Calculated properties

When IrK$_2$Cs$_3$O$_6$ (C2/m) is calculated with r2SCAN, the field gradient Vzz (K) is 4.09 ×10²¹ V/m², the field gradient's asymmetry (K) is 0.18, the quadrupole coupling size (K) is 5.96 MHz and the highest NQR line (K) is 3.00 MHz.